compound, symmetry, system, functional, remark, result, observed
thorium nitride iodide, No. 129, point defect N_I, r²SCAN+rVV10 with HSE06 band edges, -, transition level above valence band (+1/0) 1.29 eV; transition level below conduction band (+1/0) 2.42 eV; transition level above valence band (0/-2) 2.29 eV; transition level below conduction band (0/-2) 1.42 eV, -
Y3GaS6, Cmc21, "S vacancy, site 8b at 0.16 0.03 0.29", r²SCAN with HSE06 band edges, further charges may be stable, transition level above valence band (+2/+1) 2.45 eV; transition level below conduction band (+2/+1) 0.65 eV; transition level above valence band (+1/0) 2.81 eV; transition level below conduction band (+1/0) 0.29 eV, -
YMgInS4, Imma, Zn on In's site, r²SCAN with HSE06 band edges, -, transition level above valence band (+1/0) 0.38 eV; transition level below conduction band (+1/0) 1.34 eV; transition level above valence band (0/-1) 0.55 eV; transition level below conduction band (0/-1) 1.17 eV, -
Ba3 Nb2 O18 P4, No. 2, "point defect K_Ba, on the 2i (0.51, 0.77, 0.41) site", r²SCAN with HSE06 band edges, further charges may be stable, transition level above valence band (0/-1) 1.58 eV; transition level below conduction band (0/-1) 3.32 eV, -
wurtzite gallium mononitride, No. 186, point defect Zn_Ga, DFT-HSE06, further charges may be stable, transition level above valence band (0/-1) 0.36 eV; transition level below conduction band (0/-1) 2.83 eV, "GaN (P63mc): defect level above the valence band = 0.4 eV (for Zn, acceptor, -/0, Ga site, photoluminescence)"
P3 Ru1, No. 2, "point defect Se_P, on the 2i (0.18, 0.05, 0.94) site", r²SCAN with HSE06 band edges, further charges may be stable, transition level above valence band (+1/0) 1.91 eV; transition level below conduction band (+1/0) 0.02 eV, -
BiIn3S4, Cc, S on Bi's site, DFT-HSE06, -, transition level above valence band (+1/-1) 0.98 eV; transition level below conduction band (+1/-1) 0.23 eV, -
Zn5Se4S, R3m, "V on Zn's site, site 3a at 0 0 0.2", r²SCAN with HSE06 band edges, -, transition level above valence band (+1/0) 1.45 eV; transition level below conduction band (+1/0) 1.00 eV, -
ordered Hg₀.₇₅Zn₀.₂₅S, No. 215, point defect Li_Zn, DD-RSH-CAM, -, transition level above valence band (+1/-1) 0.39 eV; transition level below conduction band (+1/-1) 0.89 eV, -
Se2 Te1 Zn3, No. 9, "point defect N_Se, 4a (0.39, 0.25, 0.63)", DFT-HSE06, -, transition level above valence band (0/-1) 0.06 eV; transition level below conduction band (0/-1) 2.21 eV, -
Ag3 Nb1 S2 Se2, No. 35, point defect Vac_Nb, DD-RSH-CAM, -, transition level above valence band (+1/0) 0.93 eV; transition level below conduction band (+1/0) 2.05 eV; transition level above valence band (0/-1) 1.47 eV; transition level below conduction band (0/-1) 1.50 eV, -
antimonselite (diantimony triselenide), -, point defect Sbᵢ, r²SCAN+rVV10 with HSE06 band edges, "further charges may be stable; The perfect crystal gains by a distortion that a defect or a carrier set off in another calculation, so it is probably unstable at 0 K, and these numbers are for the undistorted form", transition level above valence band (+3/+1) 0.04 eV; transition level below conduction band (+3/+1) 0.85 eV; transition level above valence band (+1/0) 0.76 eV; transition level below conduction band (+1/0) 0.13 eV, -
Ac1 O6 Tm1 W1, No. 149, point defect Gd_Ac, DFT-HSE06, further charges may be stable; 4f levels left out, transition level above valence band (+2/0) 0.86 eV; transition level below conduction band (+2/0) 3.82 eV, -
hexagonal La2O3, P-3m1, vacancy of O next to a vacancy of O, DFT-HSE06, -, transition level above valence band (-3/-4) 5.04 eV; transition level below conduction band (-3/-4) 0.27 eV, -
double perovskite strontium zinc tungstate, No. 14, point defect W_Zn, DFT-HSE06, "The perfect crystal gains by a distortion that a defect or a carrier set off in another calculation, so it is probably unstable at 0 K, and these numbers are for the undistorted form", transition level above valence band (+1/0) 4.07 eV; transition level below conduction band (+1/0) 0.52 eV; transition level above valence band (0/-1) 4.12 eV; transition level below conduction band (0/-1) 0.47 eV; transition level above valence band (-1/-2) 4.19 eV; transition level below conduction band (-1/-2) 0.39 eV, -
trilithium heptaphosphide, No. 19, "point defect Se_P, 4a (0.03, 0.93, 0.23)", DFT-HSE06, further charges may be stable, transition level above valence band (+1/-1) 1.48 eV; transition level below conduction band (+1/-1) 1.06 eV, -
Hg2 S3 Zn1, No. 36, point defect Hᵢ, r²SCAN with HSE06 band edges, -, transition level above valence band (+1/0) 1.25 eV; transition level below conduction band (+1/0) 0.01 eV, -
aluminium tetraoxycarbide, No. 36, "point defect Vac_O, 4a (0, 0.2, 0.84)", DFT-HSE06, -, transition level above valence band (+2/+1) 2.00 eV; transition level below conduction band (+2/+1) 3.19 eV; transition level above valence band (+1/0) 2.18 eV; transition level below conduction band (+1/0) 3.00 eV; transition level above valence band (0/-1) 5.14 eV; transition level below conduction band (0/-1) 0.04 eV, -
Li1 O2 Ta1, No. 194, point defect Vac_Ta, r²SCAN with HSE06 band edges, -, transition level above valence band (-2/-3) 2.05 eV; transition level below conduction band (-2/-3) 0.64 eV, -
delafossite CuScO2, R-3m, interstitial Cu, r²SCAN with HSE06 band edges, -, transition level above valence band (+1/0) 2.62 eV; transition level below conduction band (+1/0) 0.97 eV; transition level above valence band (0/-1) 2.93 eV; transition level below conduction band (0/-1) 0.67 eV, -
ordered CuIn₀.₅Al₀.₅S₂, No. 121, point defect N_S, r²SCAN with HSE06 band edges, further charges may be stable, transition level above valence band (0/-1) 0.67 eV; transition level below conduction band (0/-1) 1.09 eV, -
ordered BeTe₀.₇₅Se₀.₂₅, No. 115, "point defect I_Te, 2f site at (0.5, 0.5, 0.26)", DFT-HSE06, -, transition level above valence band (+1/-1) 2.26 eV; transition level below conduction band (+1/-1) 0.36 eV, -
wurtzite cadmium(II) telluride, -, point defect F_Te, r²SCAN+rVV10 with HSE06 band edges, -, transition level above valence band (+1/-1) 1.15 eV; transition level below conduction band (+1/-1) 0.46 eV, -
O8 Sr2 Zr3, No. 12, "point defect Cl_O, on the 4i (0.4, 0, 0.55) site", r²SCAN with HSE06 band edges, further charges may be stable, transition level above valence band (+1/0) 4.71 eV; transition level below conduction band (+1/0) 0.79 eV, -